compound; system; functional; remark; core-level Hf 4f7/2 binding-energy shift (relative to the substrate's own line) [eV]; initial-state part of the Hf 4f7/2 shift (relative to the substrate's own line) [eV]; final-state (screening) part of the Hf 4f7/2 shift (relative to the substrate's own line) [eV]
hydroxylated (-111) surface of monoclinic HfO2 (2.3 terminal OH/nm², 2.3 bridging OH/nm², 2.3 H2O/nm²); "surface Hf atom (bonded to 6 O, and to O of the adsorbate; 1.9 Å below the adsorbate-free surface's top heavy atom) beside reacted HCOOH (split into CHO2 (on Hf) and H (on O)), coverage 0.76 per nm²"; r2SCAN ΔSCF on r2SCAN+rVV10 geometries; "its lab check passed, but had no case like this; other products may be lower; less sure for a transition metal in a compound"; 0.24; 0.08; 0.16